According to PBE0-D3(BJ)//ωB97X-D3(BJ), the gas-phase DEA reaction HfCl<sub>4</sub>(PH<sub>3</sub>) + e⁻ → HfCl<sub>3</sub>(PH<sub>3</sub>) + Cl⁻ (remark: not checked against measurements) has a thermochemical threshold energy at 0 K of 1.49 eV.